MS2 run on ordered In₀.₅Ga₀.₂₅Al₀.₂₅N [C2, no. 5] finished: calculated band gap = 1.0 eV
DFT (PBE) run on NaLi₂CuHfSe₄ [P4̄2m, no. 111] (remark: doubtful) finished: mean electron effective mass = 0.89 electron masses
DFT (LDA) run on GeH₄ [Cmcm, no. 63] finished: density of states within about 0.2 eV of the Fermi level = 0.134 states/eV per atom
HSE06@PBE run on ordered LiTa₀.₅Nb₀.₅O₃ [R3, no. 146], (0001) biaxial strain, ε = +1.5% finished: calculated band gap = 6.0 eV
DFT (PBEsol) run on ordered SnS₀.₅Te₀.₅ [C2/m, no. 12] finished: mean distance from the Sn site to its 6 nearest neighbours = 3.024 Å
DFT (PBEsol) run on GaScO₃ [Cm, no. 8] finished: shortest distance from O to its first shell of neighbours = 1.864 Å, longest distance from O to its first shell of neighbours = 2.160 Å
PBE+U run on Na₃Cr₂CoO₆ [C2/m, no. 12] finished: largest spin moment on one atom = 2.920 μB
rSCAN run on α-Ga4GeO8 [C2/m] (remark: doubtful: it includes the strain energy of another functional's geometry) finished: formation energy = -2.1 eV per atom
PET-OMat-S (machine-learned potential) run on ordered Al₀.₂₅In₀.₂₅Ga₀.₅P₀.₇₅As₀.₂₅ [Pm, no. 6] finished: volume = 23 Å³ per atom
r2SCAN+D3(BJ) run on SnS₂ [P6₃/mmc, no. 194] (remark: doubtful: it includes the strain energy of another functional's geometry) finished: energy relative to the I4/m structure = 213.0 meV/atom
HSE06@PBE run on ordered Bi₂Se₀.₅Te₂.₅, free-standing 2D crystal, +1.2% in-plane uniaxial strain perpendicular to the shortest lattice vector finished: electron affinity = 4.4 eV
B3LYP run on ordered In₀.₅Al₀.₅NO₄ [C2, no. 5] finished: calculated band gap = 5.3 eV
DFT (r2SCAN) run on NaBiNb₂O₆ [Fm3̄m, no. 225] finished: density of states within about 0.2 eV of the Fermi level = 0.342 states/eV per atom
DFT (PBEsol) run on CdZnSeTe [P3m1], +1% biaxial strain in the (0001) plane finished: lowest optical phonon at the zone centre (negative if imaginary) = 34.30 cm⁻¹
DFT (PBE) run on La₂CuAl [P4/mmm, no. 123], -0.5% strain applied along the [001] axis finished: mean transverse strain = 0.184 %
hybrid DFT (HSE06) run on half-Heusler ScAuSn [F4̄3m, no. 216] finished: calculated band gap = 0.3 eV